Calculated properties

Crystal & Space group & Theory & Result \\
\hline
Na$_{2}$LuWO$_{4}$(PO$_{4}$) & Ibca & DFT (r2SCAN) & electron effective mass along a 2.1 m_0; electron m* (∥ c) 8.2 m_0; electron effective mass along b 9.3 m_0 \\
Rb$_{2}$PbNiBr$_{6}$ & Fm$\bar{3}$m & hybrid DFT (HSE06) & calculated energy band gap 2.68 eV \\
Sc$_{4}$Pd$_{15}$Bi & P4/mmm & DFT (r2SCAN) & first-neighbor distance r(Sc–Pd) 2.78 Å; first-neighbor distance r(Pd–Pd) 2.79 Å; first-neighbor distance r(Pd–Bi) 2.83 Å \\
C9H8AgN5O3S2 & P21 & r2SCAN+rVV10 & energy above the convex hull 398 meV per atom; atomisation energy per atom 4.67 eV atom⁻¹; volumetric mass density 2.25 g/cm³ \\